Within PBEsol, TaNi7As2(100) (I4/mmm, tetragonal) (film 5.5 angstroms in thickness) is found to have a work function of 4.64 eV.
Within PBEsol, Hf3In4(110) (P4/mbm, tetragonal) (film 14.3 angstroms in thickness) is found to have a work function of 4.17 eV.
A (100)-cut slab of TaSiP (roughly 8 angstroms thick, using the ordered phase's crystallographic axes, outermost tantalum atoms replaced by tungsten) was studied in PBEsol, where its work function equals 4.83 eV.
ScIrAl2(001) (Cmcm, orthorhombic) (film 14.0 angstroms in thickness) was studied in TM, where its work function equals 4.03 eV.